{"compound": "Ir4PtNi2Al intermetallic", "space_group": "R-3m", "method": "DFT (PBEsol)", "D(E) averaged from about 0.2 eV below to about 0.2 eV above EF [states/eV per atom]": 1.331}
{"compound": "Sn7C (tin carbide)", "space_group": "P-43m", "system": "under biaxial strain of -4.5% in the (001) plane, other dimensions fixed", "method": "DFT (PBE)", "remark": "without LO-TO splitting", "highest optical phonon frequency at Γ [cm⁻¹]": 474}
{"compound": "RuTeSe", "space_group": "Pmn21", "method": "DFT (PBE)", "E_form [eV per atom]": -0.3}
{"compound": "Pt4Zn3Sn3", "space_group": "P2/m", "method": "LDA (VWN)", "D(E) averaged from about 0.2 eV below to about 0.2 eV above EF [states/eV per atom]": 0.285}
{"compound": "ScGaO3 (scandium gallium oxide)", "space_group": "R32", "method": "DFT (PBEsol)", "E_form [eV per atom]": -2.7}
{"compound": "Sc5InN6 (scandium indium nitride)", "space_group": "P2/m", "system": "under biaxial strain of +2.4% in the (001) plane, other dimensions fixed", "method": "HSE06 hybrid DFT", "computed E_gap [eV]": 1.5}
{"compound": "BaCaLuAsO6", "space_group": "P42/mmc", "method": "PBE+D3(BJ)", "remark": "doubtful: it includes the strain energy of another functional's geometry", "energy per atom referenced to the F-43m atomic arrangement [meV/atom]": -6.579}
{"compound": "ilmenite-type cadmium metastannate", "system": "P = 3 GPa", "method": "PET-OMat-S+D3(BJ) (machine-learned potential)", "volume per atom [Å³/atom]": 13}